DFT results

| crystal | case | method | remark | rate coefficient for ionization by electron impact (Maxwell–Boltzmann distribution, k_BT_e = 2 eV) [m³/s] | rate coefficient for ionization by electron impact (Maxwell–Boltzmann distribution, k_BT_e = 3 eV) [m³/s] | rate coefficient for ionization by electron impact (Maxwell–Boltzmann distribution, k_BT_e = 5 eV) [m³/s] | rate coefficient for ionization by electron impact (Maxwell–Boltzmann distribution, k_BT_e = 10 eV) [m³/s] |
|---|---|---|---|---|---|---|---|
| gaseous RuCl3(NH2) | name: amidotrichlororuthenium | binary-encounter-Bethe (BEB) theory on Hartree-Fock orbitals with an ωB97M-V threshold | not checked against measurements; Hartree-Fock's electronic state may differ from DFT's | 3.3e-16 | 2.9e-15 | 2e-14 | 1.1e-13 |
| gaseous Ti(CH2SiMe3)Cl3 | name: trichloro(trimethylsilylmethyl)titanium | binary-encounter-Bethe (BEB) theory on Hartree-Fock orbitals with an ωB97M-V threshold | not checked against measurements; Hartree-Fock's electronic state may differ from DFT's | 3.5e-16 | 3.6e-15 | 2.9e-14 | 1.7e-13 |
| gaseous [ZnCl2]2 | name: zinc dichloride dimer | binary-encounter-Bethe (BEB) theory on Hartree-Fock orbitals with an ωB97M-V threshold | not checked against measurements | 2.3e-16 | 2.4e-15 | 1.8e-14 | 1.1e-13 |
| gaseous MoCl2(NMe2) | name: dichloro(dimethylamido)molybdenum | binary-encounter-Bethe (BEB) theory on Hartree-Fock orbitals with an ωB97M-V threshold | not checked against measurements; Hartree-Fock's electronic state may differ from DFT's | 4.3e-16 | 3.5e-15 | 2.3e-14 | 1.2e-13 |
| gaseous GeHFCl | name: chlorofluorogermyl radical | binary-encounter-Bethe (BEB) theory on Hartree-Fock orbitals with an ωB97M-V threshold | not checked against measurements | 1.4e-16 | 1.2e-15 | 8.5e-15 | 4.7e-14 |
| gaseous Ru(dmpd) | name: (2,4-dimethylpentadienyl)ruthenium | binary-encounter-Bethe (BEB) theory on Hartree-Fock orbitals with an ωB97M-V threshold | not checked against measurements; Hartree-Fock's electronic state may differ from DFT's | 1.8e-15 | 8.7e-15 | 4.2e-14 | 1.8e-13 |
| gaseous YCl2(SH) | name: dichloro(sulfanyl)yttrium | binary-encounter-Bethe (BEB) theory on Hartree-Fock orbitals with an ωB97M-V threshold | not checked against measurements; Hartree-Fock's electronic state may differ from DFT's | 3.5e-16 | 3.1e-15 | 2.1e-14 | 1.1e-13 |
| gaseous Si(SH)4 | name: tetrakis(sulfanyl)silane | binary-encounter-Bethe (BEB) theory on Hartree-Fock orbitals with an ωB97M-V threshold | not checked against measurements | 6e-16 | 4.8e-15 | 3e-14 | 1.4e-13 |
| gaseous MgFCl | name: chlorofluoromagnesium | binary-encounter-Bethe (BEB) theory on Hartree-Fock orbitals with an ωB97M-V threshold | not checked against measurements | 1e-16 | 1.1e-15 | 7.9e-15 | 4.4e-14 |
| gaseous Co(acac)2 | name: bis(acetylacetonato)cobalt | binary-encounter-Bethe (BEB) theory on Hartree-Fock orbitals with an ωB97M-V threshold | not checked against measurements; its ionization threshold is unsure; Hartree-Fock's electronic state may differ from DFT's | 8e-16 | 5.4e-15 | 3.3e-14 | 1.8e-13 |
| gaseous CuCp(PMe3) | name: (cyclopentadienyl)(trimethylphosphine)copper | binary-encounter-Bethe (BEB) theory on Hartree-Fock orbitals with an ωB97M-V threshold | not checked against measurements; Hartree-Fock's electronic state may differ from DFT's | 1.6e-15 | 8e-15 | 3.8e-14 | 1.7e-13 |
| gaseous SnF4(NHMe2) | name: (dimethylamine)tetrafluorotin | binary-encounter-Bethe (BEB) theory on Hartree-Fock orbitals with an ωB97M-V threshold | not checked against measurements | 4.7e-17 | 6.8e-16 | 7.4e-15 | 5.8e-14 |
| gaseous SiH2MeCl | name: chloro(methyl)silane | binary-encounter-Bethe (BEB) theory on Hartree-Fock orbitals with an ωB97M-V threshold | not checked against measurements | 1.4e-16 | 1.5e-15 | 1.1e-14 | 6.6e-14 |
| gaseous NiOBr | name: bromooxonickel | binary-encounter-Bethe (BEB) theory on Hartree-Fock orbitals with an ωB97M-V threshold | not checked against measurements; its ionization threshold is unsure; Hartree-Fock's electronic state may differ from DFT's | 2.2e-16 | 1.8e-15 | 1.2e-14 | 5.8e-14 |
| gaseous TiCl3(OEt) | name: trichloro(ethoxo)titanium | binary-encounter-Bethe (BEB) theory on Hartree-Fock orbitals with an ωB97M-V threshold | not checked against measurements; Hartree-Fock's electronic state may differ from DFT's | 2e-16 | 2.3e-15 | 1.9e-14 | 1.1e-13 |
| gaseous GeClI | name: chloroiodogermylene | binary-encounter-Bethe (BEB) theory on Hartree-Fock orbitals with an ωB97M-V threshold | not checked against measurements | 5.4e-16 | 4e-15 | 2.3e-14 | 1e-13 |
| gaseous MoCp(NH2)2 | name: diamido(cyclopentadienyl)molybdenum | binary-encounter-Bethe (BEB) theory on Hartree-Fock orbitals with an ωB97M-V threshold | not checked against measurements; Hartree-Fock's electronic state may differ from DFT's; a ground state's spin is unsure | 1.1e-15 | 6.6e-15 | 3.4e-14 | 1.6e-13 |
| gaseous MoCpCl(CO)2 | name: dicarbonylchloro(cyclopentadienyl)molybdenum | binary-encounter-Bethe (BEB) theory on Hartree-Fock orbitals with an ωB97M-V threshold | not checked against measurements; Hartree-Fock's electronic state may differ from DFT's; a ground state's spin is unsure | 9.2e-16 | 5.8e-15 | 3.2e-14 | 1.6e-13 |
| gaseous SnMe3(vinyl) | name: trimethyl(vinyl)tin | binary-encounter-Bethe (BEB) theory on Hartree-Fock orbitals with an ωB97M-V threshold | not checked against measurements | 4.6e-16 | 3.7e-15 | 2.4e-14 | 1.3e-13 |
| gaseous FeCl(CO) | name: carbonylchloroiron | binary-encounter-Bethe (BEB) theory on Hartree-Fock orbitals with an ωB97M-V threshold | not checked against measurements; Hartree-Fock's electronic state may differ from DFT's | 1.9e-16 | 1.5e-15 | 1e-14 | 5.5e-14 |
| gaseous HOBr | name: hypobromous acid | binary-encounter-Bethe (BEB) theory on Hartree-Fock orbitals with an ωB97M-V threshold | not checked against measurements | 1.3e-16 | 1.1e-15 | 7.5e-15 | 3.9e-14 |
| gaseous MoI2 | name: molybdenum diiodide | binary-encounter-Bethe (BEB) theory on Hartree-Fock orbitals with an ωB97M-V threshold | not checked against measurements; Hartree-Fock's electronic state may differ from DFT's | 9e-16 | 6.2e-15 | 3.4e-14 | 1.4e-13 |
| gaseous AlMe(OAc) | name: (acetato)(methyl)aluminium | binary-encounter-Bethe (BEB) theory on Hartree-Fock orbitals with an ωB97M-V threshold | not checked against measurements | 8.1e-16 | 4e-15 | 1.9e-14 | 8.8e-14 |
| gaseous furan | - | binary-encounter-Bethe (BEB) theory on Hartree-Fock orbitals with an ωB97M-V threshold | not checked against measurements | 3.1e-16 | 2.1e-15 | 1.2e-14 | 6.2e-14 |
| gaseous Ir(hfac)(CO)2 | name: dicarbonyl(hexafluoroacetylacetonato)iridium | binary-encounter-Bethe (BEB) theory on Hartree-Fock orbitals with an ωB97M-V threshold | not checked against measurements; Hartree-Fock's electronic state may differ from DFT's | 3.5e-16 | 2.8e-15 | 1.9e-14 | 1.2e-13 |
| gaseous WH2 | name: tungsten dihydride | binary-encounter-Bethe (BEB) theory on Hartree-Fock orbitals with an ωB97M-V threshold | not checked against measurements; Hartree-Fock's electronic state may differ from DFT's | 4.4e-16 | 2.9e-15 | 1.6e-14 | 6.5e-14 |
| gaseous Ir(EtCp)2 | name: bis(ethylcyclopentadienyl)iridium | binary-encounter-Bethe (BEB) theory on Hartree-Fock orbitals with an ωB97M-V threshold | not checked against measurements; Hartree-Fock's electronic state may differ from DFT's | 3.4e-15 | 1.5e-14 | 6.7e-14 | 2.9e-13 |
| gaseous ZnMe(SH) | name: methyl(sulfanyl)zinc | binary-encounter-Bethe (BEB) theory on Hartree-Fock orbitals with an ωB97M-V threshold | not checked against measurements | 3.6e-16 | 2.7e-15 | 1.6e-14 | 7.5e-14 |
| gaseous BH2(CF3) | name: (trifluoromethyl)borane | binary-encounter-Bethe (BEB) theory on Hartree-Fock orbitals with an ωB97M-V threshold | not checked against measurements | 2.2e-17 | 3.2e-16 | 3.4e-15 | 2.7e-14 |
| gaseous B(NH2) | name: amidoboron | binary-encounter-Bethe (BEB) theory on Hartree-Fock orbitals with an ωB97M-V threshold | not checked against measurements | 2.5e-16 | 1.6e-15 | 8.5e-15 | 3.7e-14 |
| gaseous SiMe2(iPr) | name: isopropyldimethylsilicon | binary-encounter-Bethe (BEB) theory on Hartree-Fock orbitals with an ωB97M-V threshold | not checked against measurements | 8.3e-16 | 4.7e-15 | 2.6e-14 | 1.3e-13 |
| gaseous GeH3Ph | name: phenylgermane | binary-encounter-Bethe (BEB) theory on Hartree-Fock orbitals with an ωB97M-V threshold | not checked against measurements | 5.6e-16 | 4.1e-15 | 2.5e-14 | 1.2e-13 |